## SnMgSr (space group Pnma, No. 62)
r²SCAN results
vib. free energy (50 K): 24 meV per atom
vib. free energy (100 K): 18 meV per atom
vib. free energy (200 K): -6 meV per atom
vib. free energy (298 K): -42 meV per atom
vib. free energy (600 K): -194 meV per atom
vib. free energy (1000 K): -457 meV per atom

## NiNbB₂ (space group Pnma, No. 62)
r²SCAN results
vib. free energy (50 K): 75 meV per atom
vib. free energy (100 K): 74 meV per atom
vib. free energy (200 K): 68 meV per atom
vib. free energy (298 K): 55 meV per atom
vib. free energy (600 K): -20 meV per atom
vib. free energy (1000 K): -173 meV per atom

## Ti5Ge3 (space group P63/mcm)
r²SCAN results
vib. free energy (50 K): 40 meV per atom
vib. free energy (100 K): 38 meV per atom
vib. free energy (200 K): 25 meV per atom
vib. free energy (298 K): 2 meV per atom
vib. free energy (600 K): -109 meV per atom
vib. free energy (1000 K): -316 meV per atom

## CrSn(PO4)2 (space group P21/m)
r2SCAN+U results
vib. free energy (50 K): 90 meV per atom
vib. free energy (100 K): 89 meV per atom
vib. free energy (200 K): 81 meV per atom
vib. free energy (298 K): 68 meV per atom
vib. free energy (600 K): -6 meV per atom
vib. free energy (1000 K): -155 meV per atom